Computed values

F-terminated α-cristobalite SiO2(101) (4.9 F/nm²), surface F atom (bonded to Si, and to Al of the adsorbate; 0.4 Å below the adsorbate-free surface's top heavy atom) beside intact adsorbed AlCl3, surface coverage 0.61 nm⁻² by r2SCAN+rVV10 → bond length F-Si 1.64 Å, bond length F-Al (to the adsorbate) 1.98 Å
Zn2SiO4 in the amorphous state, reaction Zn-O + H2O → Zn-OH + H-O of one molecule with one Zn-O bond, for one 1.9 Å bond chosen as representative, with 4 O around the Zn under attack and 1 Si plus 2 Zn around the leaving O, at 113° and 119° to the bond by r2SCAN+rVV10 (remark: a learned potential made the glass; other bonds change too; includes a lasting rearrangement of the glass) → zero-point correction to the energy of the molecule beside the bond before it reacts (relative to the free gas and the empty glass) 0.12 eV
zinc-blende boron phosphide (space group F-43m), Sn_B, q = +1, n_def = 1 × 10²⁰ cm⁻³, no scattering by free carriers by PBEsol (partly with r2SCAN force constants) + T-matrix and Boltzmann transport (remark: the same calculation in r2SCAN missed its lab check on dopants that give free carriers; from a small supercell, whose images affect the defect strongly) → lattice thermal conductivity at 300 K (free paths limited by boundaries to 20 nm) 26.1 W/(m K), lattice thermal conductivity at 300 K (free paths limited by boundaries to 100 nm) 57.0 W/(m K), lattice thermal conductivity at 300 K (free paths limited by boundaries to 1000 nm) 90.2 W/(m K)
B2 Hf3 Ir5 (space group P4/mbm), r²SCAN geometry by DFT (PBEsol) → ballistic conductance per area (across the (001) plane) 0.943 ×10¹⁵ S/m², ballistic conductance per area (across the (100) plane) 0.0943 ×10¹⁵ S/m², ballistic conductance per area (across the (110) plane) 0.0934 ×10¹⁵ S/m², ballistic conductance per area (across the (101) plane) 0.887 ×10¹⁵ S/m², ballistic conductance per area (across the (111) plane) 0.839 ×10¹⁵ S/m²
one Na atom on free-standing pristine monolayer 1T-HfSe2, at the transition state for passing through by r2SCAN+rVV10 → distance from the sheet's mid-plane 0.00 Å, Bader charge of Na 0.79 e, shortest Na-Hf distance 2.69 Å, shortest Na-Se distance 2.72 Å, deformation energy of the sheet 3.04 eV
gaseous GeH(NMe2), name: (dimethylamido)hydridogermanium by ωB97M-V without VV10//ωB97X-D3(BJ) → dipole moment 1.48 D
gaseous Cu(PMe3), name: (trimethylphosphine)copper by PBE0-D3(BJ)//ωB97X-D3(BJ) (remark: not checked against measurements) → vertical ionization energy 5.21 eV, adiabatic ionization energy 5.11 eV, adiabatic electron affinity (the anion is in loosely held pieces) 0.52 eV, anion vertical detachment energy (the anion is in loosely held pieces) 1.30 eV
NH2/NH-terminated amorphous Si3N4 (4.3 NH2/nm², 4.3 NH/nm²), HfCl4 adsorbed on a full inhibitor layer of butyltrihydroxysilane (bound by Si(nBu)(OH)3 + NH2* → SiC4H11O3* + NH3; 3.4 per nm²), lateral cell area: 1.16 nm² by rev-vdW-DF2//r2SCAN+rVV10 (remark: not checked against measurements; includes a rearrangement of the surface; it binds more strongly between the inhibitors; one patch of a glass that a learned potential made; the slab has a lower form) → molecular adsorption energy (negative if bound) -0.72 eV
second transition state in the aqueous cleavage of the Si-N bond of Si(OH)3-NHSiH3 (a cluster model of silicon nitride) by water (helped by acetic acid), 3 further explicit waters, etchant at 1 mol/L, associative path; at this point: H transfer by ωB97M-V/SMD//B3LYP-D4 → Si-N Wiberg bond order (bond to the leaving group) 0.40, intrinsic atomic orbital charge on the central Si 1.85 e, intrinsic atomic orbital charge on the leaving N -0.94 e
Al(CH3)3 adsorbed on Al-terminated θ-CuAl2(001) precovered with 1.6 acac per nm², 1.83 nm² cell, acac: acetylacetonate by rev-vdW-DF2 (remark: this method missed its lab check on clean surfaces; the surface itself rearranges) → adsorption energy (negative if bound) -1.05 eV
adsorbed PH on the Ni-terminated (100) surface of δ-Ni2Si (axis convention b < a < c) by optB88-vdW//rev-vdW-DF2 (remark: the same calculation in rev-vdW-DF2 missed its lab check) → formation energy (against PH3(g) and H2(g)) -1.15 eV
rock-salt titanium carbide (space group Fm-3m), He_i, at the global minimum of its migration energy profile by DFT (PBEsol) (remark: not checked against measurements) → lowest principal value of the elastic dipole (positive if it expands the crystal) 8.2 eV, middle principal value of the elastic dipole (positive if it expands the crystal) 10.6 eV, highest principal value of the elastic dipole (positive if it expands the crystal) 10.6 eV
amorphous InGaZnO4, Ga atom (neighbours O at 1.81, 1.83, 1.86 and 1.90 Å; nearest metal Zn at 2.93 Å; 3.64 Å from the defect) at interstitial H (charge +1; as a hydroxyl; nearest metals In at 2.6 Å, In at 2.7 Å, Ga at 3.0 Å, Ga at 3.0 Å and Zn at 3.4 Å) by HSE06 ΔSCF on r2SCAN geometries (remark: not checked against measurements; a learned potential made the glass; without the cell's charged background, about 0.2 eV higher per unit of positive charge) → core-level Ga 2p binding-energy shift (relative to its element's mean in the defect-free film) -0.06 eV
ionizing electron–Si(NCO)4 collision in the gas phase that yields the Si(NCO)3 cation, a neutral NCO fragment and 2 free electrons by ωB97M-V//ωB97X-D3(BJ) (remark: not checked against measurements) → thermochemical threshold energy at 0 K 12.47 eV
V_O + F near the interface of a-HfO2 on a-In3GaZn2O8, in the amorphous HfO2, 0.0 Å away from interface 2 by HISS (remark: one site in one model; shallow levels aren't counted) → stable charge across the gap of amorphous In3GaZn2O8 1 e
decomposition of surface-bound H2 to 2 surface-bound hydrogen atoms on Mo(110) already carrying 8.0 O per nm², simulation cell of 1.12 nm² in the surface plane by r2SCAN+rVV10//rev-vdW-DF2 (remark: the same calculation in rev-vdW-DF2 missed its lab check on clean surfaces' barriers; getting through the layer probably has a higher barrier; the top lies below the separated reactants or products) → activation barrier from the adsorbed reactant -0.17 eV, reverse activation barrier from the separately adsorbed products 0.83 eV, energy of the transition state relative to the gas-phase reactant -0.25 eV